Computed values

La3In3AlGe2 (space group P-62m) | r²SCAN | n(La 5d) per atom summed over filled states 2.2 | occupied La 5d band center relative to the Fermi level -2.38 eV | n(La 4f) per atom summed over filled states 0.2 | occupied La 4f band center relative to the Fermi level -1.73 eV | n(In 5s) per atom summed over filled states 1.1 | occupied In 5s band center relative to the Fermi level -5.88 eV